DFT results

Formula & Symmetry & System & Functional & Remark & E$_{form}$ [eV] \\
\hline
Cu$_2$YZn & No. 62 & neutral V$_\text{Cu}$ (9-fold site), 32-atom simulation cell, with respect to the elemental phases & r2SCAN+D3(BJ) & - & 0.74 \\
SSe$_7$Zn$_8$ & No. 156 & neutral V$_\text{Se}$ (site 5 of 7), 48-atom simulation cell, with respect to the elemental phases & PET-OMat-S (machine-learned potential) & - & 3.56 \\
AlBa$_2$PSi & No. 2 & neutral V$_\text{P}$, 30-atom simulation cell, with respect to the elemental phases & PET-MAD-S 1.6 (machine-learned potential) & - & 2.53 \\
RbCrSnSe4 & Pm & neutral Se vacancy (site 2 of 4), 28-atom cell, from the pure elements & PBEsol & doubtful: the cells may differ in a second way, such as a distortion that only some of them made, so their differences needn't come from the stated change & 1.42 \\
Fe$_9$NiPdPt & No. 38 & neutral H$_\text{i}$, 24-atom simulation cell, with respect to the elemental phases & r2SCAN & doubtful: it includes the strain energy of another functional's geometry & 0.35 \\
Ba$_3$ClInS$_4$ & No. 140 & neutral O$_\text{i}$, 36-atom simulation cell, with respect to the elemental phases & HSE06 & - & -0.72 \\
La$_2$O$_2$Zn & No. 139 & neutral V$_\text{O}$, 25-atom simulation cell, with respect to the elemental phases & MACE-MPA-0 (machine-learned potential) & - & 6.04 \\
PdV$_2$ & No. 227 & neutral H$_\text{i}$, 24-site supercell, μ_V at the V-rich limit & AM05 & doubtful: it includes the strain energy of another functional's geometry & 0.04 \\
MoSeTe & No. 164 & neutral Te$_\text{Se}$ (site 1 of 2), 36-atom simulation cell, with respect to the elemental phases & rVV10 & - & 0.56 \\
YZr5Zn6 & Immm & neutral Zr vacancy (site 1 of 3), 24-atom cell, from the pure elements & r2SCAN+SOC & doubtful: it includes the strain energy of another functional's geometry & 2.07 \\
N$_6$NbTi$_4$Zr & No. 156 & neutral Zr$_\text{Ti}$ (site 1 of 4), 48-atom simulation cell, with respect to the elemental phases & r2SCAN & doubtful: the cells may differ in a second way, such as a distortion that only some of them made, so their differences needn't come from the stated change & 0.17 \\
Ca$_2$O$_4$Ti & No. 70 & neutral V$_\text{Ti}$, 28-atom simulation cell, with respect to the elemental phases & SCAN+rVV10 & doubtful: it includes the strain energy of another functional's geometry & 15.62 \\
CGe$_9$ & No. 8 & neutral V$_\text{Ge}$ (site 4 of 5), 30-site supercell, μ_Ge at the Ge-rich limit & HSE06 & doubtful: it includes the strain energy of another functional's geometry & 2.82 \\
MoNb$_2$S$_8$Sn & No. 156 & neutral V$_\text{S}$ (site 7 of 8), 36-atom simulation cell, with respect to the elemental phases & r2SCAN & doubtful: it includes the strain energy of another functional's geometry & 3.00 \\
InGa5Al2N8 & C222 & neutral Ga-on-Al antisite, 32-atom cell, from the pure elements & SevenNet-l3i5 (machine-learned potential) & - & 1.88 \\
Ta3W4Mo & R3 & neutral W-on-Ta antisite, 32-atom cell, from the pure elements & r2SCAN & - & 0.16 \\
CsCu$_2$K$_3$P$_2$ & No. 6 & neutral V$_\text{Cs}$, 32-atom simulation cell, with respect to the elemental phases & PBEsol & - & 0.86 \\
F$_8$MgO$_2$V$_2$ & - & neutral Vac$_\text{V}$ in a sheet, 26-atom simulation cell, with respect to the elemental phases & r2SCAN+D3(BJ)-ATM & - & 16.67 \\
Mg$_2$NSnY & No. 123 & neutral C$_\text{i}$, 30-atom simulation cell, with respect to the elemental phases & PBEsol & - & 2.50 \\
Ba2SrPd4Sn3 & P-4m2 & neutral Sn vacancy (5-fold site), 30-atom cell, from the pure elements & r2SCAN & - & 2.40 \\
Hf2Zr3MoN6 & P31m & neutral Hf vacancy, 36-atom cell, from the pure elements & PET-OMat-S (machine-learned potential) & - & 4.04 \\
Bi$_2$S$_3$Sb$_2$Te$_3$ & - & neutral Bi$_\text{Te}$ (next to 2 Bi and 1 Sb) in a sheet, 20-atom simulation cell, with respect to the elemental phases & SevenNet-l3i5+D3(BJ) (machine-learned potential) & - & 0.80 \\
Bi2Sb2Se3Te3 & - & neutral Sb-on-Te antisite (6-fold site) in a sheet, 20-atom cell, from the pure elements & LAK & doubtful: it includes the strain energy of another functional's geometry & 1.20 \\
AsIn$_6$NP$_4$ & No. 156 & neutral V$_\text{P}$ (site 1 of 4), 36-atom simulation cell, with respect to the elemental phases & r2SCAN & doubtful & 2.75 \\
Pd$_3$Te$_{10}$Zr$_2$ & No. 2 & neutral Pd$_\text{Te}$ (site 1 of 5), 30-atom simulation cell, with respect to the elemental phases & rVV10 & - & 0.57 \\
MgS$_7$Zn$_6$ & No. 160 & neutral V$_\text{Zn}$ (site 4 of 6), 42-atom simulation cell, with respect to the elemental phases & PET-OMat-S (machine-learned potential) & - & 3.84 \\
GeNi$_6$Zn$_2$ & No. 189 & neutral Ge$_\text{Ni}$ (12-fold site), 27-atom simulation cell, with respect to the elemental phases & r2SCAN+rVV10 & doubtful: it includes the strain energy of another functional's geometry & 0.26 \\
HfNi$_2$Si$_2$Ti & No. 160 & neutral V$_\text{Si}$ (4-fold site), 24-atom simulation cell, with respect to the elemental phases & HSE06 & doubtful: it includes the strain energy of another functional's geometry & 4.75 \\
Ru5Rh & C2/m & neutral Ru vacancy (site 3 of 5), 36-atom cell, Rh-rich & HSE06 & doubtful: it includes the strain energy of another functional's geometry & 2.83 \\
Ge$_3$Ta$_2$Ti$_3$ & No. 193 & neutral C$_\text{i}$, 32-atom simulation cell, with respect to the elemental phases & r2SCAN & - & -2.36 \\
La$_2$Rh$_3$Si$_4$Zn & No. 115 & neutral V$_\text{Si}$ (site 2 of 3), 40-atom simulation cell, with respect to the elemental phases & r2SCAN & - & 1.96 \\
OSc$_6$Sn$_2$ & No. 164 & neutral Sc$_\text{Sn}$, 27-atom simulation cell, with respect to the elemental phases & r2SCAN & - & 2.26 \\